Calculations on the splitting of adsorbed CH₃CH₂CH₂CH into adsorbed CH₃CH₂CH₂C and one hydrogen adatom on the silicon-terminated (210) face of HfSi (axis lengths b < c < a) with harmonic transition-state theory on r²SCAN+rVV10//rev-vdW-DF2 (remark: the same calculation in rev-vdW-DF2 missed its lab check on barriers) yield a log10 of the forward rate constant in s⁻¹ (200 °C) of 1.9, a log10 of the forward rate constant in s⁻¹ (300 °C) of 3.9, a log10 of the forward rate constant in s⁻¹ (400 °C) of 5.3 and a log10 of the backward rate constant in s⁻¹ (300 °C, per site at unit coverages) of 6.5.